DFT results

orthorhombic terbium iron germanide (TbFe₆Ge₆) (space group Cmcm) / DFT (r2SCAN) / Tb 5d partial density of states at the Fermi level per eV per Tb atom 0.44 / Fe 3d partial density of states at the Fermi level per eV per Fe atom 0.47 / Ge 4s partial density of states at the Fermi level per eV per Ge atom 0.033 / Ge 4p partial density of states at the Fermi level per eV per Ge atom 0.15
tetragonal ScMgZrZn intermetallic (space group P4mm) / DFT (r2SCAN) / ρλ along the worst axis 28.2 ×10⁻¹⁶ Ω m² / current spin polarisation P -6 %
orthorhombic HfZr₃ intermetallic (space group Pmmn) / DFT (r2SCAN) / ⟨q_Bader⟩(Hf) -0.71 e / ⟨q_Bader⟩(Zr) 0.24 e
monoclinic C₇H₁₇Br₂MnNO₄ (space group P2₁) / r2SCAN+rVV10 shifted to the HSE06 gap / direct absorption onset at α = 1 μm⁻¹ 5.13 eV / computed energy difference ΔE (absorption onset minus band gap) 0.02 eV / direct absorption onset at α = 10 μm⁻¹ 6.54 eV / α_direct at λ = 589 nm 0.00 per μm / photovoltaic efficiency limit of a 0.5 μm film from direct optical transitions 0.0 %
monoclinic iron protactinium vanadium oxide (FePaV₂O₈) (space group Cm) / hybrid DFT (HSE06) / computed band gap 1.9 eV
cubic GdRuGa₃ intermetallic (space group Pm3̄m) / DFT (r2SCAN) / shear elastic modulus 65.5 GPa / Young's modulus 166 GPa / transverse contraction ratio 0.27 / mass density 8.82 g/cm3 / modulus of hydrostatic compression 118 GPa / universal elastic anisotropy index 0.37
orthorhombic lithium scandium aluminum sulfide (Li₂ScAlS₄) (space group Imma) / r2SCAN shifted to the HSE06 gap / direct absorption onset at α = 1 μm⁻¹ 2.87 eV / computed energy difference ΔE (absorption onset minus band gap) 0.12 eV / direct absorption onset at α = 10 μm⁻¹ 3.56 eV / α_direct at λ = 589 nm 0.00 per μm / photovoltaic efficiency limit of a 0.5 μm film from direct optical transitions 6.1 %
monoclinic Sc₂Zr₂Co₂In₅ intermetallic (space group P2/m) / DFT (r2SCAN) / Sc 3d electron count per atom (filled states) 1.9 / centre of gravity of the occupied Sc 3d states with respect to the Fermi energy -1.70 eV / Zr 4d electron count per atom (filled states) 3.1 / centre of gravity of the occupied Zr 4d states with respect to the Fermi energy -2.11 eV / Co 3d electron count per atom (filled states) 7.8 / centre of gravity of the occupied Co 3d states with respect to the Fermi energy -2.01 eV